When orthorhombic Sr2Sc2O5 in Ima2 is calculated with HSE06, the V/N is 14.8 Å3/atom.
When cubic Ho2Hf2O7 in Fd-3m is calculated with r2SCAN, the V/N is 12.8 Å3/atom.